Calculated properties

Task: estimate the r2SCAN+rVV10 result for H-terminated Ge(111) (one H per top Ge atom) with 0.8 HF per nm² adsorbed (simulation cell with a 1.25 nm² cross-section parallel to the surface) (remark: a rebuilt layer, which a real surface needn't reach; this method missed its lab check on level shifts).
Answer: E_VBM − E_vac for the upper half of the slab -5.05 eV and local LUMO energy in the slab's upper half (vacuum level as zero) -4.23 eV

Q: What does r2SCAN+rVV10 give for initially bare GaAs(110), after adsorbing 13.3 Cl per nm² (1.35 nm² cell) (remark: a rebuilt layer, which a real surface needn't reach; this method missed its lab check on level shifts)?
A: The E_VBM − E_vac for the upper half of the slab is -7.00 eV and the local LUMO energy in the slab's upper half (vacuum level as zero) is -5.40 eV.

Q: What does HSE06//r2SCAN+rVV10 give for TiO2-terminated tetragonal SrTiO3(001), initially bare, with 2.5 O per nm² each replaced by 2 Br (simulation cell with a 1.21 nm² cross-section parallel to the surface) (remark: a rebuilt layer, which a real surface needn't reach)?
A: The E_VBM − E_vac for the upper half of the slab is -7.99 eV and the local LUMO energy in the slab's upper half (vacuum level as zero) is -5.04 eV.

Q: What does r2SCAN+rVV10 give for the reconstructed (101) surface of α-cristobalite SiO2 with NH2, with 3.7 HCl per nm² adsorbed (simulation cell with a 1.63 nm² cross-section parallel to the surface) (remark: the surface is metastable, as it has a lower form)?
A: The E_VBM − E_vac for the upper half of the slab is -6.69 eV and the local LUMO energy in the slab's upper half (vacuum level as zero) is -1.75 eV.